DFT results

Q: What does PBEsol give for Co$_2$Ni$_4$Pd [R$\bar{3}$m, #166]?
A: The softest optical mode frequency at q = 0 (negative if unstable) is 65.25 cm^-1.

Task: estimate the SevenNet-0 (machine-learned potential) result for the point defect Vac$_{\mathrm{O}}$ (q = 0) (site 1 of 3) in Ba$_2$O$_8$Zr$_3$ [C2/m, #12] (supercell size: 26 atoms, reference: pure elements).
Answer: energy of formation 6.17 eV